- MgCd7O8 in No. 156, gold on the cadmium site (AuCd) (site 2 of 3), 1 out of 21: PBEsol+D3(BJ) (remark: doubtful: the moment doesn't fit the electron count, so bands are partly filled on this k-mesh) theoretical gap between filled and empty levels 0.000 eV